Calculated properties

| compound | space group | method | result |
|---|---|---|---|
| YbFe6Ge6 | P6/mmm | DFT (r2SCAN) | reflection dip wavelength λ$_{dip}$ 440 nm; reflectance at the dip minimum 46 % |
| AlIn$_2$NaF$_6$ | Fm$\bar{3}$m, #225 | r²SCAN shifted to the HSE06 gap | n$_∞$ 1.81; high-frequency relative permittivity 3.29; real part of the complex refractive index at 589 nm 1.87; constringence 18; direct absorption edge (α = 1 μm⁻¹) 4.26 eV; computed offset of the absorption onset above the band gap 0.12 eV |
| TaTiHf$_2$N | P4/mmm, #123 | DFT (r2SCAN) | incompressibility 179 GPa |
| NpNa$_2$K$_2$S$_4$ | C2/m, #12 | r²SCAN+rVV10 | average Bader charge of K 0.81 e; average Bader charge of Na 0.83 e; average Bader charge of Np 2.07 e; average Bader charge of S -1.34 e |